| Formula | System | Functional | Remark | Nearest Si neighbor distance of the Cu solute [Å] | Nearest Ta neighbor distance of the Cu solute [Å] | Nearest W neighbor distance of the Cu solute [Å] | Q_Bader(Cu solute) [e] | μ_Hirshfeld(Cu solute) [Bohr magnetons] | Voronoi atomic volume of segregated Cu [Å³] |
|---|---|---|---|---|---|---|---|---|---|
| Cu replacing Si at the coincidence heterointerface of the tetragonal polymorph of WSi₂, (110) face, and the Ta-terminated (0001) face of WC-prototype TaN | preferred site, area per solute 0.71 nm², surface cell ratio 4:9, relative rotation 0.2°, residual TaN strain 3.1% / 2.3% | r2SCAN meta-GGA | an idealized interface, with no sites tried inside the TaN | 2.39 | 2.67 | 2.72 | -0.32 | 0.00 | 14.1 |